First-principles data

compound	system	method	remark	result
α-cristobalite SiO2(101) with 4.9 single silanols per nm²	reaction O-SiHCl2* + OH → O-SiCl2* + H2O (hydrogen abstraction by a radical; following O-H* + SiHCl3 → O-SiHCl2* + HCl; the grafted Si is bonded to one O of the surface), 1.63 nm² cell	HSE06-D3(BJ)//r2SCAN+rVV10	not checked against measurements; a higher saddle may lie on the way; depends by tenths of an eV on whether the radical is hydrogen-bonded; depends on whether the radical takes a hydrogen bond; the saddle covers only a later part of the step; the saddle covers only part of the step	E(TS) − E(adsorbed products) 1.20 eV
SiO2 on Si0.75Ge0.25(110) strained to Si	Si dangling bond (backed by three Si, a centre of the Pb family) near the interface, 0.9 Å into the Si0.75Ge0.25 from interface 1, total charge 0, reaction: Si• + NH3 → Si-NH2 + H	RPBE	one path at one site in one model; the bonds that change differ from those named; the released atom ends up bonded, not free; the products have a lower arrangement; not checked against measurements	backward barrier 0.16 eV
hydroxylated bixbyite In₂O₃(111) with 3.4×10¹⁴ cm⁻² bridging OH groups	reaction OH* + EtSH → SEt* + H2O (surface group's replacement), 1.78 nm² cell	RPBE//r2SCAN+rVV10	not checked against measurements; a barrierless path may exist; a higher saddle may lie on the way; the saddle covers only a later part of the step; the saddle covers only part of the step	reverse activation barrier measured from the adsorbed final state 0.65 eV
monoclinic HfO₂(001) bearing 7.6 bridging OH per nm² (hydroxylated)	reaction O-H* + O-AlMe2* → (O)2AlMe* + CH4 (later ligand exchange; following O-H* + AlMe3 → O-AlMe2* + CH4; the grafted Al is bonded to two O and one OH of the surface), 1.06 nm² cell	HSE06-D3(BJ)//r2SCAN+rVV10	r2SCAN+rVV10 missed its lab check on barriers; other bonds change too	E(TS) − E(adsorbed products) 1.84 eV
gallium dangling bond back-bonded to three nitrogen atoms near the interface of SiO₂ on polar GaN faces	0.7 Å into the GaN from interface 1, the Ga face, (0001), of GaN against SiO2, total charge 0, reaction: among the atoms of Ga-H + HF, a step that breaks Ga-O and F-H and forms Ga-F and H-H	HISS	one path at one site in one model; a more direct path may be much lower; the H2 is bound to the site; an end point may not be fully relaxed; the top is that of the reactants' approach, before the bond breaks; more than one step, with one saddle converged; the path dips below its end; not checked against measurements	backward barrier 0.98 eV
H/GaN(0001), with the reaction site excluded from the H coverage	reaction In(CH3)3(g) + NH2* → NH(In(CH3)2)* + CH4(g) (exchange with a surface group; the two bonds swap partners) at a surface Ga atom, H on three top atoms in four, a neighbouring Ga bears H, 1.05 nm² cell	RPBE//r2SCAN+rVV10	not checked against measurements; a higher saddle may lie on the way; the saddle covers only a later part of the step; the saddle covers only part of the step; the surface rearranged as it relaxed	E_b,rev from an intermediate state 0.34 eV
otherwise H-passivated Ge(001)-2×1 surface	reaction SiHCl3(g) → SiHCl2* + Cl* (dissociative adsorption; SiHCl2 goes to the Ge atom and Cl to the B atom) at the two atoms of one dimer (bare Ge and bare B), 2.56 nm² cell	HSE06-D3(BJ)//r2SCAN+rVV10	r2SCAN+rVV10 missed its lab check on barriers; its electronic state is in doubt	reverse activation barrier E_a(rev) 1.32 eV
As dangling bond backed by two Ga and one As, near the Al₂O₃/As-terminated GaAs(001) interface	1.2 Å into the GaAs from interface 1, the upper As-terminated (001) face of GaAs against Al2O3, total charge 0, reaction: As-H → bare As + H in a nearby bond	HISS	one path at one site in one model; the bonds that change differ from those named; an end point may not be fully relaxed; more than one step, with one saddle converged; the path dips below its end; the products have a lower arrangement; not checked against measurements	backward barrier 0.72 eV